{"formula": "Si_2O≡Si dangling bond near the Si(001)/SiO2 interface", "case": "1.2 Å into the Si from interface 1, total charge 0, reaction: Si• + H2 → Si-H + H", "xc": "LC-ωPBE + transition-state theory with a kT/h prefactor", "remark": "one path at one site in one model; the released atom ends up bonded, not free; the same calculation in HSE06 missed its lab check", "log10(k_f/s⁻¹) with zero-point energy correction at 125 °C": 3.4, "log10(k_f/s⁻¹) with zero-point energy correction at 400 °C": 7.5, "common logarithm of the zero-point-corrected back-reaction rate in s⁻¹ at 125 °C": -2.5, "common logarithm of the zero-point-corrected back-reaction rate in s⁻¹ at 400 °C": 4.0}
{"formula": "a-HfO2/a-InGaZn4O7 interface with a nearby oxygen vacancy", "case": "0.9 Å into the amorphous InGaZn4O7 from interface 2, total charge 0, reaction: the O vacancy + H2 → 2 H on its cations", "xc": "r²SCAN + transition-state theory with a kT/h prefactor", "remark": "one path at one site in one model; more than one step, with one saddle converged; not checked against measurements", "log10(k_f/s⁻¹) with zero-point energy correction at 125 °C": 9.8, "log10(k_f/s⁻¹) with zero-point energy correction at 400 °C": 11.3, "common logarithm of the zero-point-corrected back-reaction rate in s⁻¹ at 125 °C": 4.6, "common logarithm of the zero-point-corrected back-reaction rate in s⁻¹ at 400 °C": 8.2}
{"formula": "gallium dangling bond back-bonded to three nitrogen atoms near the interface of Si3N4 on polar GaN faces", "case": "0.6 Å into the GaN from interface 1, the Ga face, (0001), of GaN against Si3N4, total charge +1, reaction: Ga-H + H on an anion → bare Ga + H2", "xc": "HISS + transition-state theory with a kT/h prefactor", "remark": "one path at one site in one model; not checked against measurements", "log10(k_f/s⁻¹) with zero-point energy correction at 125 °C": 9.0, "log10(k_f/s⁻¹) with zero-point energy correction at 400 °C": 10.9, "common logarithm of the zero-point-corrected back-reaction rate in s⁻¹ at 125 °C": -0.3, "common logarithm of the zero-point-corrected back-reaction rate in s⁻¹ at 400 °C": 5.3}
{"formula": "a-Al2O3/a-InGaZnO4 interface with a nearby oxygen vacancy", "case": "1.6 Å into the amorphous InGaZnO4 from interface 2, total charge 0, reaction: the O vacancy + H2 → 2 H on its cations", "xc": "r²SCAN+rVV10 + transition-state theory with a kT/h prefactor", "remark": "one path at one site in one model; not checked against measurements", "log10(k_f/s⁻¹) with zero-point energy correction at 125 °C": -0.6, "log10(k_f/s⁻¹) with zero-point energy correction at 400 °C": 5.1, "common logarithm of the zero-point-corrected back-reaction rate in s⁻¹ at 125 °C": 2.0, "common logarithm of the zero-point-corrected back-reaction rate in s⁻¹ at 400 °C": 6.7}
{"formula": "O_3≡Si• defect near the interface of SiO2 on the polar faces of 4H-SiC", "case": "4.6 Å into the amorphous SiO2 from interface 1, the Si face, (0001), of 4H-SiC against SiO2, total charge 0, reaction: Si-H + H′2 → Si-H′ + HH′", "xc": "r²SCAN + transition-state theory with a kT/h prefactor", "remark": "one path at one site in one model; the same calculation in HSE06 missed its lab check", "log10(k_f/s⁻¹) with zero-point energy correction at 125 °C": -23.3, "log10(k_f/s⁻¹) with zero-point energy correction at 400 °C": -8.3, "common logarithm of the zero-point-corrected back-reaction rate in s⁻¹ at 125 °C": -23.1, "common logarithm of the zero-point-corrected back-reaction rate in s⁻¹ at 400 °C": -8.1}
{"formula": "a-Al2O3/a-InGaZn4O7 interface with a nearby oxygen vacancy", "case": "6.4 Å into the amorphous InGaZn4O7 from interface 1, total charge 0, reaction: the O vacancy + H2 → 2 H on its cations", "xc": "r²SCAN+rVV10 + transition-state theory with a kT/h prefactor", "remark": "one path at one site in one model; not checked against measurements", "log10(k_f/s⁻¹) with zero-point energy correction at 125 °C": 2.4, "log10(k_f/s⁻¹) with zero-point energy correction at 400 °C": 6.9, "common logarithm of the zero-point-corrected back-reaction rate in s⁻¹ at 125 °C": -1.3, "common logarithm of the zero-point-corrected back-reaction rate in s⁻¹ at 400 °C": 4.7}
{"formula": "N dangling bond (backed by three Ga) near the interface of SiO2 on the polar faces of GaN", "case": "0.9 Å into the GaN from interface 2, the N face, (000-1), of GaN against SiO2, total charge +1, reaction: N-H + H on an anion → bare N + H2", "xc": "r²SCAN + transition-state theory with a kT/h prefactor", "remark": "one path at one site in one model; more than one step, with one saddle converged; the reactants have a lower arrangement; a lower spin state wasn't relaxed; not checked against measurements", "log10(k_f/s⁻¹) with zero-point energy correction at 125 °C": -48.6, "log10(k_f/s⁻¹) with zero-point energy correction at 400 °C": -23.2}
{"formula": "SiO2 on Si0.75Ge0.25(001) coherently strained to Si", "case": "Si dangling bond (backed by two Si and one Ge, a model of the Pb1 centre) near the interface, 1.0 Å into the Si0.75Ge0.25 from interface 1, total charge 0, reaction: Si-H + H′2 → Si-H′ + HH′", "xc": "RPBE + transition-state theory with a kT/h prefactor", "remark": "one path at one site in one model; the same calculation in HSE06 missed its lab check", "log10(k_f/s⁻¹) with zero-point energy correction at 125 °C": -17.6, "log10(k_f/s⁻¹) with zero-point energy correction at 400 °C": -4.9, "common logarithm of the zero-point-corrected back-reaction rate in s⁻¹ at 125 °C": -21.7, "common logarithm of the zero-point-corrected back-reaction rate in s⁻¹ at 400 °C": -7.3}
{"formula": "a-HfO2/a-SiO2 interface with a nearby oxygen vacancy", "case": "5.4 Å into the amorphous SiO2 from interface 1, total charge 0, reaction: Si-Si + H2 → Si-H + H-Si", "xc": "r²SCAN+rVV10 + transition-state theory with a kT/h prefactor", "remark": "one path at one site in one model; not checked against measurements", "log10(k_f/s⁻¹) with zero-point energy correction at 125 °C": -29.6, "log10(k_f/s⁻¹) with zero-point energy correction at 400 °C": -12.0}
{"formula": "regular Si-O bond near the interface of Al2O3 on Si(001)", "case": "0.0 Å into the Si from interface 1, the upper (001) face of Si against Al2O3, total charge 0, reaction: Si-O + H2 → Si-H + H-O", "xc": "r²SCAN+rVV10 + transition-state theory with a kT/h prefactor", "remark": "one path at one site in one model; not checked against measurements", "log10(k_f/s⁻¹) with zero-point energy correction at 125 °C": -17.8, "log10(k_f/s⁻¹) with zero-point energy correction at 400 °C": -5.0, "common logarithm of the zero-point-corrected back-reaction rate in s⁻¹ at 125 °C": 7.6, "common logarithm of the zero-point-corrected back-reaction rate in s⁻¹ at 400 °C": 10.0}
{"formula": "dangling bond on a Ga atom back-bonded to two Sb and one O, near the interface between Al2O3 and GaSb(001) terminated by Ga", "case": "0.2 Å into the GaSb from interface 1, the upper cation-terminated (001) face of GaSb against Al2O3, total charge 0, reaction: Ga• + H2 → Ga-H + H", "xc": "r²SCAN+rVV10 + transition-state theory with a kT/h prefactor", "remark": "one path at one site in one model; the released atom ends up bonded, not free; not checked against measurements", "log10(k_f/s⁻¹) with zero-point energy correction at 125 °C": -1.7, "log10(k_f/s⁻¹) with zero-point energy correction at 400 °C": 4.5}
{"formula": "a-La2O3/a-SiO2 interface with a nearby oxygen vacancy", "case": "0.5 Å into the amorphous La2O3 from interface 1, total charge +2, reaction: H in the O vacancy + H on a nearby anion → the vacancy + H2", "xc": "HISS + transition-state theory with a kT/h prefactor", "remark": "one path at one site in one model; more than one step, with one saddle converged; not checked against measurements", "log10(k_f/s⁻¹) with zero-point energy correction at 125 °C": -33.4, "log10(k_f/s⁻¹) with zero-point energy correction at 400 °C": -14.3}
{"formula": "O vacancy near the interface of amorphous Al2O3 on monolayer WSe2", "case": "1.7 Å into the amorphous Al2O3 from interface 1, total charge +1, reaction: H in the O vacancy → the vacancy + H on a nearby anion", "xc": "r²SCAN+rVV10 + transition-state theory with a kT/h prefactor", "remark": "one path at one site in one model; may include a change elsewhere in the stack; not checked against measurements", "log10(k_f/s⁻¹) with zero-point energy correction at 125 °C": -5.3, "log10(k_f/s⁻¹) with zero-point energy correction at 400 °C": 2.4, "common logarithm of the zero-point-corrected back-reaction rate in s⁻¹ at 125 °C": 2.0, "common logarithm of the zero-point-corrected back-reaction rate in s⁻¹ at 400 °C": 6.7}
{"formula": "a-SiO2/a-InGaZnO4 interface with a nearby oxygen vacancy", "case": "1.2 Å into the amorphous InGaZnO4 from interface 2, total charge +2, reaction: H in the O vacancy + H on a nearby anion → the vacancy + H2", "xc": "HSE06 + transition-state theory with a kT/h prefactor", "remark": "one path at one site in one model; the bonds that change differ from those named; an end point may not be fully relaxed; may include a change elsewhere in the stack; more than one step, with one saddle converged; the reactants have a lower arrangement; not checked against measurements", "log10(k_f/s⁻¹) with zero-point energy correction at 125 °C": 2.8, "log10(k_f/s⁻¹) with zero-point energy correction at 400 °C": 7.2}
{"formula": "Si DB with Si_2O backbonding near the interface of HfO2/SiO2/Si(001)", "case": "0.6 Å into the Si from interface 1, the upper (001) face of Si against SiO2, total charge 0, reaction: Si-H + HF → Si-F + H2", "xc": "HISS + transition-state theory with a kT/h prefactor", "remark": "one path at one site in one model; not checked against measurements", "log10(k_f/s⁻¹) with zero-point energy correction at 125 °C": 3.2, "log10(k_f/s⁻¹) with zero-point energy correction at 400 °C": 7.4, "common logarithm of the zero-point-corrected back-reaction rate in s⁻¹ at 125 °C": -22.9, "common logarithm of the zero-point-corrected back-reaction rate in s⁻¹ at 400 °C": -8.0}
{"formula": "normal Si-Si bond near the interface between Si(001) and Si4O5N2", "case": "1.0 Å into the Si from interface 1, total charge 0, reaction: Si-Si + H2 → Si-H + H-Si", "xc": "r²SCAN+rVV10 + transition-state theory with a kT/h prefactor", "remark": "one path at one site in one model; not checked against measurements", "log10(k_f/s⁻¹) with zero-point energy correction at 125 °C": -14.0, "log10(k_f/s⁻¹) with zero-point energy correction at 400 °C": -2.8, "common logarithm of the zero-point-corrected back-reaction rate in s⁻¹ at 125 °C": -6.8, "common logarithm of the zero-point-corrected back-reaction rate in s⁻¹ at 400 °C": 1.5}